DFT results

HISS gives MgTiCuZn (space group F-43m) a DOS near EF (about ±0.2 eV) of 0.373 states/eV per atom, a Fermi velocity averaged over the Fermi surface of 6.031 10⁵ m/s, a Voigt–Reuss–Hill shear modulus of 55.02 GPa, a Hill-averaged Young's modulus of 139.2 GPa, a C11 of 142.1 GPa and a C12 of 76.74 GPa.

optB88-vdW predicts that BaCuInSn2 (space group Imm2) has a DOS near EF (about ±0.2 eV) of 0.318 states/eV per atom.

TPSS predicts that PtNiAl₂ (space group P4/mmm) has a DOS near EF (about ±0.2 eV) of 0.366 states/eV per atom and a Fermi velocity averaged over the Fermi surface of 7.316 10⁵ m/s.

rev-vdW-DF2 predicts that NiSbSe (space group Pmn2₁) has a DOS near EF (about ±0.2 eV) of 0.581 states/eV per atom.

r2SCAN gives TiNiIrSn (space group I-4m2) (on the lattice of TiIrRhSn) (remark: doubtful: the average over energy may be far from the value at the Fermi level itself, and can even change the other way) a DOS near EF (about ±0.2 eV) of 0.260 states/eV per atom, a Fermi velocity averaged over the Fermi surface of 2.476 10⁵ m/s and a spin polarisation in the vicinity of the Fermi level of 36.27 %.

HSE06 predicts that BaPtAuGe₂ (space group I4̄m2) has a DOS near EF (about ±0.2 eV) of 0.472 states/eV per atom.

r2SCAN gives PtRh (space group R3̄m) a DOS near EF (about ±0.2 eV) of 1.652 states/eV per atom and a Fermi velocity averaged over the Fermi surface of 4.327 10⁵ m/s.

MS1 gives RuIr₅ (space group Cmmm) (ε_biax = +1% in the (001) plane) a DOS near EF (about ±0.2 eV) of 0.848 states/eV per atom.